Computed values

According to r²SCAN+rVV10, the reaction Ge-Ge + HCl → Ge-Cl + H-Ge of one molecule with one Ge-Ge bond in amorphous phase of GeSe (at one 2.52 Å bond picked as typical, with the attacked Ge bonded to 4 Ge, and the leaving Ge to 2 Se and 2 Ge at angles of 85°, 114° and 120° to the bond, in the product) (remark: a learned potential made the glass; other bonds change too) has a Bader atomic charge Q of the attacked germanium centre of 0.45 e, a Bader charge q(Ge) of the leaving atom of 0.81 e, a Bader charge on the Cl atom of the molecule of -0.57 e and an atoms-in-molecules (AIM) net charge of the transferred hydrogen of -0.30 e.